Simulation summary

Crystal; Space group; System; Functional; Remark; Result
adsorbed [Cu(acac)2] on the (111) surface of copper; -; acac: acetylacetonate; rev-vdW-DF2; this method missed its lab check; "adsorbate binding energy (negative = attractive) -1.55 eV; formation energy taking Cu(s), CH4(g), H2O(g) and H2(g) as the reference states 10.32 eV"
a-In–Ga–Zn–O with cation ratio In:Ga:Zn = 2:3:1; -; "In atom (neighbours O at 2.08, 2.13, 2.14, 2.25, 2.27 and 2.33 Å; nearest metal Ga at 3.18 Å; 4.26 Å from the defect) at an O vacancy holding one H (charge 0; as H on metal; the missing O was bonded to 1 In and 2 Ga; nearest metals In at 1.8 Å, Ga at 1.9 Å, Ga at 2.4 Å, Zn at 2.8 Å and In at 3.0 Å)"; r²SCAN; "a learned potential made the glass; this form is never the stable one in HSE06"; "s contribution to the local spin moment in the PAW sphere 0.002 electrons; α minus β p-electron population in the atom's PAW sphere 0.002 electrons; on-site d spin population (PAW sphere) 0.001 electrons"
dissociation of adsorbed AlH2(Me-amd) into adsorbed AlH2 and adsorbed Me-amd on Al/Ir-terminated IrAl(110); -; Me-amd: N,N'-dimethylacetamidinate; r²SCAN+rVV10//rev-vdW-DF2; "the same calculation in rev-vdW-DF2 missed its lab check; a bond is so stretched that an adsorbate may be little more than its pieces; the barrier may be far too high, as the path may not begin at the reactant's lowest pose; DFT didn't follow the whole path"; barrier height from the adsorbed reactant to the transition state 2.01 eV
amorphous oxide of Ga and Zn in the atomic ratio 1:2; -; "O atom (bonded to 4 Zn; 3.58 Å from the defect) at an O vacancy (charge 0; the missing O was bonded to 2 Ga and 1 Zn; nearest metals Ga at 1.6 Å, Ga at 1.6 Å, Zn at 2.9 Å, Zn at 3.4 Å and Zn at 3.4 Å)"; LAK on r²SCAN geometries; "such values missed their lab check; a learned potential made the glass; includes a lasting rearrangement of the glass"; ¹⁷O quadrupolar coupling constant C_Q -1.67 MHz
gas-phase dissociative electron attachment e⁻ + InMeI2 → InMeI⁻ + I; -; -; CCSD(T)//ωB97X-D3(BJ); not checked against measurements; 0 K thermochemical limit for the reaction 0.50 eV
wurtzite GaN with 8.33% Lu on the cation sublattice; -; (0001) thin film under -3% biaxial strain, one quasirandom Ga44Lu4N48 supercell, monodomain state; r²SCAN+rVV10; -; "clamped-ion contribution to the piezoelectric constant e33 -0.99 C/m2; internal-relaxation part of the piezoelectric stress coefficient e33 1.49 C/m2; clamped-ion elastic stiffness constant c33 481 GPa"
the reaction CH3C(O)2CHC(CH)O* → CH3C(O)2CHC(C)O* + H* on Mo(110); -; -; r²SCAN+rVV10//rev-vdW-DF2; not checked against measurements; ΔE_rxn (species adsorbed separately) -0.39 eV
free-standing 2H-WTe2 monolayer with an adsorbed H atom; -; -; r²SCAN+rVV10; "the same atoms are lower as another defect; such values missed their lab check"; "(+1/0) thermodynamic transition level above the valence band edge 0.71 eV; (+1/0) thermodynamic transition level below the conduction band edge 0.47 eV; defect level ε(+1/0) with respect to the vacuum level -4.17 eV; (0/−1) thermodynamic transition level above the valence band edge 1.15 eV; (0/−1) thermodynamic transition level below the conduction band edge 0.02 eV; defect level ε(0/-1) with respect to the vacuum level -3.72 eV"
La2Al3Ge4; Cmce; axes a < c < b; r²SCAN; -; "lattice parameter a 6.166 Å; lattice parameter b 15.197 Å; unit cell dimension c 8.003 Å"
diamond-cubic germanium; -; P_i defect, charge state +1; r²SCAN + T-matrix; not checked against measurements; resonant frequency of phonon–defect scattering 1.1 THz
Si (Fd-3m) with Bi on 1.85% of the Si sites (9.2×10²⁰ cm⁻³); -; periodic array of neutral dopants, at the undoped r2SCAN lattice, no spin-orbit coupling; LAK on r²SCAN geometries; not checked against measurements; Fermi level relative to the conduction band minimum of the undoped host at the same electron concentration with a jellium background 0.255 eV
gaseous SiBr(OMe)2; -; name: bromodimethoxosilicon; PBE0-D3(BJ)//ωB97X-D3(BJ); not checked against measurements; "ionisation energy (vertical) 8.10 eV; IE_ad 6.73 eV; vertical electron affinity EA_v 1.02 eV; electron affinity E(optimized neutral) − E(optimized anion) 2.06 eV; vertical detachment energy (VDE) of the anion 2.97 eV"